DFT (r2SCAN) gives LiSr2Si3 [Fddd] a shear elastic modulus of 38.0 GPa, a Young's modulus (Y) of 90.1 GPa, a lateral contraction ratio ν of 0.19, a D_calc of 3.07 g/cm3, a bulk modulus of elasticity of 46.7 GPa and a universal anisotropy index (5G_V/GR + KV/KR − 6) of 0.23.
r2SCAN+U gives Sr9Cr5O18 [Cmc21] a computed direct band gap deformation potential ∂Eg,dir/∂ln V of -3.65 eV, a logarithmic volume derivative of the magnetic moment of 0.28 and a bulk modulus of elasticity of 117 GPa.
DFT (r2SCAN) predicts that AuCu3Y2Ge4 [P-4m2] has an E_f of -0.5 eV atom⁻¹.
DFT (r2SCAN) gives Pt3RhTi4 [Pm] a bandgap calculated with spin–orbit coupling (SOC) of 0.00 eV.
DFT (r2SCAN) gives Y2ZnSe [Cmcm] a N(EF) of 0.64 per eV per atom.
DFT (r2SCAN) predicts that VCu3Te3Se [R3m] has an electric field gradient Vzz at Cu of -1.41 ×10²¹ V/m², a Cu quadrupolar asymmetry parameter ηQ of 0.00, a size of the Cu NMR quadrupolar coupling CQ of 7.50 MHz, a highest Cu NQR frequency of 3.75 MHz, an electric field gradient Vzz at V of -0.68 ×10²¹ V/m² and a V quadrupolar asymmetry parameter ηQ of 0.00.
r2SCAN shifted to the HSE06 gap predicts that RaAmF5 [C2/c] has a direct absorption edge (α = 1 μm⁻¹) of 3.84 eV, a computed absorption onset energy minus bandgap of 0.04 eV, a direct absorption edge (α = 10 μm⁻¹) of 7.58 eV, a 589 nm absorption coefficient due to k-conserving transitions of 0.00 per μm and an ideal solar cell efficiency η (thickness L = 0.5 μm, direct absorption) of 0.1 %.
r2SCAN+rVV10 predicts that Bi4PdRh3Ba2 [P-4m2] has a total DOS at the Fermi energy calculated with SOC of 0.67 per eV per atom.